According to r2SCAN+rVV10, the reaction O-[C4H12NSi]* + Mo(NtBu)2(NMe2)2 → O-Mo(NtBu)2(NMe2)* + [C4H12NSi]NMe2 (Mo(NtBu)2(NMe2)2 = bis(tert-butylimido)bis(dimethylamido)molybdenum) at a full inhibitor layer of bis(dimethylamino)dimethylsilane (bound by SiMe2(NMe2)2 + H* → SiC4H12N* + C2H7N; 2.1 per nm²), less one molecule per cell, on a-SiO2 with a surface OH coverage of 4.1 per nm² (1.45 nm² supercell) (remark: not checked against measurements; one patch of a glass that a learned potential made; the reference layer relaxed to a lower form; the slab has a lower form) has a transition-state level, with the zero of energy at the separated reactants of 0.70 eV, an activation barrier from the adsorbed state of 1.59 eV, a final-state energy with products adsorbed, relative to reactants at infinite separation of -0.42 eV and a reaction energy from the separated reactants to the separated products of 0.49 eV. At the rev-vdW-DF2//r2SCAN+rVV10 level, the reaction AlMe2(OiPr) → AlMe(OiPr)* + Me* (AlMe2(OiPr) = isopropoxodimethylaluminium) at a full inhibitor layer of aniline (bound by aniline → C6H6N* + ½ H2; 1.9 per nm²), less one molecule per cell, on bare Ru(0001) (1.57 nm² cell) (remark: not checked against measurements; from a constrained structure, not a true saddle) shows a transition-state level, with the zero of energy at the separated reactants of -2.17 eV. At the r2SCAN+rVV10 level, the reaction [CHO2]* + HfCl4 → Cl* + [CHO2]HfCl3 at a full inhibitor layer of HCOOH (bound by HCOOH + NH2* → CHO2* + NH3; 4.3 per nm²), less one molecule per cell, on amorphous Si3N4 surface with 4.3 NH2 nm⁻² and 4.3 NH nm⁻² (1.16 nm² supercell) (remark: not checked against measurements; an unconfirmed saddle; its edge-sharing tetrahedra may be unusually reactive; one patch of a glass that a learned potential made; the slab has a lower form) shows a transition-state level, with the zero of energy at the separated reactants of -0.24 eV and an activation barrier from the adsorbed state of 1.34 eV. According to rev-vdW-DF2//r2SCAN+rVV10, the reaction [C4H10O3Si]H* + MoCl5 → [C4H10O3Si]MoCl4* + HCl at a full inhibitor layer of butyltrihydroxysilane (bound by Si(nBu)(OH)3 → SiC4H11O3* + ½ H2; 5.4 per nm²) on clean W(110) (1.48 nm² supercell) (remark: not checked against measurements; from a constrained structure, not a true saddle) has a transition-state level, with the zero of energy at the separated reactants of 0.99 eV. At the optB88-vdW//r2SCAN+rVV10 level, the reaction GaMe3 → C3H8Ga* + H* (by C-H scission; GaMe3 = trimethylgallium) on clean Mo(110) (1.12 nm² supercell) (remark: r2SCAN+rVV10 missed its lab check on barriers) shows a transition-state level, with the zero of energy at the separated reactants of -1.07 eV. At the optB88-vdW//r2SCAN+rVV10 level, the reaction Mo(cht)(CO)3 → Mo(cht)(CO)2* + CO (Mo(cht)(CO)3 = tricarbonyl(cycloheptatriene)molybdenum) at a full inhibitor layer of (dimethylamino)trimethylsilane (bound by SiMe3(NMe2) + H* → SiC3H9* + C2H7N; 2.7 per nm²) on amorphous Al2O3 with 7.2 OH per nm² (1.11 nm² cell) (remark: not checked against measurements; a spectator ligand has slipped on or left its metal; one patch of a glass that a learned potential made; the slab has a lower form) shows a transition-state level, with the zero of energy at the separated reactants of 1.32 eV, an activation barrier from the adsorbed state of 2.34 eV, a TS energy on the inhibited surface relative to that on the uninhibited surface, each at its best site of 1.17 eV, a final-state energy with products adsorbed, relative to reactants at infinite separation of 1.01 eV and a reaction energy from the separated reactants to the separated products of 1.03 eV. At the rev-vdW-DF2//r2SCAN+rVV10 level, the reaction O-H* + HfCp(NMe2)3 → O-Hf(C5H5)(NMe2)2* + HNMe2 (HfCp(NMe2)3 = (cyclopentadienyl)tris(dimethylamido)hafnium) at a full inhibitor layer of aniline (bound by aniline + OH* → C6H6N* + H2O; 4.2 per nm²) on a-HfO2 with a surface OH coverage of 6.7 per nm² (1.19 nm² supercell) (remark: not checked against measurements; a surface atom is drawn up, over an unknown barrier; an unconfirmed saddle; one patch of a glass that a learned potential made) shows a transition-state level, with the zero of energy at the separated reactants of 1.65 eV, an activation barrier from the adsorbed state of 2.30 eV and a TS energy on the inhibited surface relative to that on the uninhibited surface, each at its best site of 3.05 eV. At the optB88-vdW//r2SCAN+rVV10 level, the reaction Ru(dmbd)(CO)3 → Ru(CO)3* + dmbd* (Ru(dmbd)(CO)3 = tricarbonyl(2,3-dimethylbutadiene)ruthenium) at a full inhibitor layer of butanal (bound by butanal → C4H7O* + ½ H2; 5.6 per nm²), less one molecule per cell, on bare TiN(100) (1.78 nm² cell) (remark: not checked against measurements; from a constrained structure, not a true saddle; the inhibitors move aside, over an unknown barrier) shows a transition-state level, with the zero of energy at the separated reactants of 3.32 eV and a TS energy on the inhibited surface relative to that on the uninhibited surface, each at its best site of 4.24 eV.